Simulation summary

Crystal & Case & Theory & R_P–S [Å] \\
\hline
gaseous PS⁻ & triplet, anion of: phosphorus monosulfide & ωB97X-D3(BJ) & 1.985 \\